{"formula": "B(OiPr)3 adsorbed on α-cristobalite SiO2(101) with 4.9 single silanols per nm²", "case": "adsorbed as the whole molecule, 0.61 per square nanometre", "xc": "r2SCAN+rVV10", "shortest O-H···O hydrogen bond length, from surface H to acceptor O [angstrom]": 1.76, "largest change in d(C–O) from the free to the adsorbed molecule [angstrom]": 0.028}